DFT results

PET-OMAD-S (machine-learned potential) predicts that InAl5N5P in P3m1 has a V/N of 12.5 Å³ per atom.